{"formula": "CH2C(O)CHC(CH2)O on Ru(10-15)", "xc": "r²SCAN+rVV10//rev-vdW-DF2", "remark": "the same calculation in rev-vdW-DF2 missed its lab check", "formation energy (against CH4(g), H2O(g) and H2(g)) [eV]": 3.55}
{"formula": "single N-for-O substitution in a low-density model of amorphous InGaZnO4 at 5.24 g/cm³", "case": "EF at CBM, vs. ½N2 and ½O2, original O-site coordination: 1 Zn (2.00 Å) + 2 In (2.04, 2.05 Å)", "xc": "DD-PBE0", "remark": "a learned potential made the glass; not checked against measurements, and a related check on crystals missed; a single hole may be bound too weakly; one site in one model", "formation energy (charge 0) [eV]": 4.47}
{"formula": "single Cl-for-O substitution in an amorphous oxide with cation composition In:Ga:Zn = 4:1:1", "case": "average over sites, Fermi energy at the conduction band bottom, with respect to ½Cl2 and ½O2", "xc": "HSE06", "remark": "a learned potential made the glass; not checked against measurements; some sites trap no further electrons", "formation energy (charge +1) [eV]": 1.72}
{"formula": "cyclo-C(CF3)CHC(CF3)OSiHO adsorbed on Ir(111)", "xc": "rev-vdW-DF2", "remark": "this method missed its lab check", "formation energy (against HF(g), CH4(g), H2O(g), SiH4(g) and H2(g)) [eV]": 5.66}
{"formula": "V_O near the nitrided SiO2/polar-face 4H-SiC interface", "case": "3.0 Å into the amorphous SiO2 from interface 1, the Si face, (0001), of 4H-SiC against nitrided SiO2, at a site bonded to 2 Si, Fermi level at the VBM of 4H-SiC, against O2 molecules", "xc": "r²SCAN", "remark": "one site in one model; not checked against measurements", "formation energy (charge +1) [eV]": 4.59, "formation energy (charge 0) [eV]": 4.75}
{"formula": "CH3C(C)O on Ni(111)", "xc": "optB88-vdW//rev-vdW-DF2", "remark": "the same calculation in rev-vdW-DF2 missed its lab check", "formation energy (against CH4(g), H2O(g) and H2(g)) [eV]": 3.14}
{"formula": "single N2 molecule in an interstitial position in amorphous In2O3", "case": "at a site next to a void, relaxing in charge state 0 to molecular N2 with one N not bonded to any metal and the other bonded to In at 2.58 Å, Fermi level at the CBM, relative to N2 gas", "xc": "r²SCAN", "remark": "a learned potential made the glass; not checked against measurements; without dispersion; one site in one model; includes a lasting rearrangement of the glass", "formation energy (charge 0) [eV]": 1.30}
{"formula": "atomic C adsorbed on Si-terminated CoSi2(111)", "xc": "r²SCAN+rVV10//rev-vdW-DF2", "remark": "the same calculation in rev-vdW-DF2 missed its lab check; the surface itself rearranges", "formation energy (against CH4(g) and H2(g)) [eV]": 3.01}